Calculated properties

Formula; System; Functional; Remark; Result
Pt + Bi system (two neutral atoms in free space); pair energy minus the sum of the isolated-atom energies, lowest state found; scalar-relativistic LDA; not checked against measurements; "two-body interaction energy at 0.45 Å separation 8337.5 eV; two-body interaction energy at 0.5 Å separation 5811.6 eV; two-body interaction energy at 0.6 Å separation 3069.1 eV; two-body interaction energy at 0.7 Å separation 1740.5 eV; two-body interaction energy at 0.8 Å separation 1026.7 eV; two-body interaction energy at 0.9 Å separation 626.3 eV"
an isolated pair of neutral Si and Se atoms; lowest electronic state found, relative to the separate atoms; scalar-relativistic Hartree-Fock; not checked against measurements; "two-body interaction energy at 1.8 Å separation -2.034 eV; two-body interaction energy at 2 Å separation -3.215 eV"
an isolated pair of neutral V and Sb atoms; lowest electronic state found, relative to the separate atoms; scalar-relativistic ωB97M-V; not checked against measurements; "two-body interaction energy at 2 Å separation 0.622 eV; two-body interaction energy at 2.2 Å separation -1.102 eV; two-body interaction energy at 2.4 Å separation -1.703 eV"
Ru + Tl system (two neutral atoms in free space); pair energy minus the sum of the isolated-atom energies, lowest state found; scalar-relativistic LDA; "not checked against measurements; lacks spin-orbit coupling, which matters here"; "two-body interaction energy at 1.1 Å separation 182.5 eV; two-body interaction energy at 1.2 Å separation 118.5 eV; two-body interaction energy at 1.3 Å separation 76.82 eV; two-body interaction energy at 1.4 Å separation 49.52 eV; two-body interaction energy at 1.5 Å separation 31.53 eV; two-body interaction energy at 1.6 Å separation 19.64 eV"
Ne + Rb system (two neutral atoms in free space); pair energy minus the sum of the isolated-atom energies, lowest state found; scalar-relativistic MP2; not checked against measurements; "two-body interaction energy at 1.1 Å separation 46.81 eV; two-body interaction energy at 1.2 Å separation 33.18 eV; two-body interaction energy at 1.3 Å separation 23.67 eV; two-body interaction energy at 1.4 Å separation 16.77 eV; two-body interaction energy at 1.5 Å separation 11.76 eV; two-body interaction energy at 1.6 Å separation 8.160 eV"
Y + Re system (two neutral atoms in free space); pair energy minus the sum of the isolated-atom energies, lowest state found; scalar-relativistic CCSD(T); "not checked against measurements; lacks spin-orbit coupling, which matters here; less sure, as one determinant describes the pair poorly"; two-body interaction energy at 2 Å separation -0.323 eV
F + Y system (two neutral atoms in free space); pair energy minus the sum of the isolated-atom energies, lowest state found; scalar-relativistic CCSD(T); not checked against measurements; "two-body interaction energy at 0.45 Å separation 981.1 eV; two-body interaction energy at 0.5 Å separation 733.5 eV; two-body interaction energy at 0.6 Å separation 423.2 eV; two-body interaction energy at 0.7 Å separation 242.7 eV; two-body interaction energy at 0.8 Å separation 139.3 eV; two-body interaction energy at 0.9 Å separation 81.25 eV"
an isolated pair of neutral Mg and Kr atoms; lowest electronic state found, relative to the separate atoms; scalar-relativistic MP2; not checked against measurements; "two-body interaction energy at 1.1 Å separation 62.38 eV; two-body interaction energy at 1.2 Å separation 44.53 eV; two-body interaction energy at 1.3 Å separation 31.63 eV; two-body interaction energy at 1.4 Å separation 22.33 eV; two-body interaction energy at 1.5 Å separation 15.74 eV; two-body interaction energy at 1.6 Å separation 11.12 eV"
Ni + Bi system (two neutral atoms in free space); pair energy minus the sum of the isolated-atom energies, lowest state found; scalar-relativistic LDA; "not checked against measurements; lacks spin-orbit coupling, which matters here"; "two-body interaction energy at 1 Å separation 192.2 eV; two-body interaction energy at 1.1 Å separation 119.6 eV; two-body interaction energy at 1.2 Å separation 74.44 eV; two-body interaction energy at 1.3 Å separation 46.01 eV; two-body interaction energy at 1.4 Å separation 28.04 eV; two-body interaction energy at 1.5 Å separation 16.53 eV"
Sc + Kr system (two neutral atoms in free space); pair energy minus the sum of the isolated-atom energies, lowest state found; scalar-relativistic CCSD(T); not checked against measurements; "two-body interaction energy at 2.6 Å separation 0.621 eV; two-body interaction energy at 2.8 Å separation 0.390 eV; two-body interaction energy at 3 Å separation 0.256 eV; two-body interaction energy at 3.25 Å separation 0.150 eV; two-body interaction energy at 3.5 Å separation 0.082 eV"
an isolated pair of neutral In and Pb atoms; lowest electronic state found, relative to the separate atoms; scalar-relativistic Hartree-Fock; not checked against measurements; "two-body interaction energy at 0.4 Å separation 8762.9 eV; two-body interaction energy at 0.45 Å separation 6144.0 eV; two-body interaction energy at 0.5 Å separation 4463.0 eV; two-body interaction energy at 0.6 Å separation 2524.8 eV; two-body interaction energy at 0.7 Å separation 1471.8 eV; two-body interaction energy at 0.8 Å separation 883.7 eV"
Li + Lu system (two neutral atoms in free space); pair energy minus the sum of the isolated-atom energies, lowest state found; scalar-relativistic PBE0; not checked against measurements; "two-body interaction energy at 0.4 Å separation 670.8 eV; two-body interaction energy at 0.45 Å separation 481.0 eV; two-body interaction energy at 0.5 Å separation 351.2 eV; two-body interaction energy at 0.6 Å separation 198.2 eV; two-body interaction energy at 0.7 Å separation 120.1 eV; two-body interaction energy at 0.8 Å separation 76.39 eV"
an isolated pair of neutral Cl and Mo atoms; lowest electronic state found, relative to the separate atoms; scalar-relativistic Hartree-Fock; not checked against measurements; "two-body interaction energy at 0.25 Å separation 7769.0 eV; two-body interaction energy at 0.3 Å separation 5117.6 eV; two-body interaction energy at 0.35 Å separation 3573.0 eV; two-body interaction energy at 0.4 Å separation 2517.9 eV; two-body interaction energy at 0.45 Å separation 1791.8 eV; two-body interaction energy at 0.5 Å separation 1313.3 eV"
Rh + Ag system (two neutral atoms in free space); pair energy minus the sum of the isolated-atom energies, lowest state found; scalar-relativistic PBE0; not checked against measurements; "two-body interaction energy at 0.35 Å separation 8359.9 eV; two-body interaction energy at 0.4 Å separation 5727.3 eV; two-body interaction energy at 0.45 Å separation 4093.6 eV; two-body interaction energy at 0.5 Å separation 3025.6 eV; two-body interaction energy at 0.6 Å separation 1726.5 eV; two-body interaction energy at 0.7 Å separation 991.7 eV"
N + Lu system (two neutral atoms in free space); pair energy minus the sum of the isolated-atom energies, lowest state found; scalar-relativistic LDA; not checked against measurements; "two-body interaction energy at 1.1 Å separation 20.24 eV; two-body interaction energy at 1.2 Å separation 9.784 eV; two-body interaction energy at 1.3 Å separation 3.471 eV; two-body interaction energy at 1.4 Å separation -0.409 eV; two-body interaction energy at 1.5 Å separation -2.764 eV; two-body interaction energy at 1.6 Å separation -4.165 eV"
Sr + Xe system (two neutral atoms in free space); pair energy minus the sum of the isolated-atom energies, lowest state found; scalar-relativistic r²SCAN; not checked against measurements; "two-body interaction energy at 0.8 Å separation 624.3 eV; two-body interaction energy at 0.9 Å separation 402.0 eV; two-body interaction energy at 1 Å separation 272.1 eV; two-body interaction energy at 1.1 Å separation 190.4 eV; two-body interaction energy at 1.2 Å separation 135.3 eV; two-body interaction energy at 1.3 Å separation 97.14 eV"